When Mg2ZnHgSi4As8 [Pm, monoclinic] is calculated with HSE06 (remark: doubtful: it includes the strain energy of another functional's geometry), the enthalpy of mixing ΔH_mix from the Ama2 end members MgHgSi2As4 and MgZnSi2As4 is 2.526 meV per atom.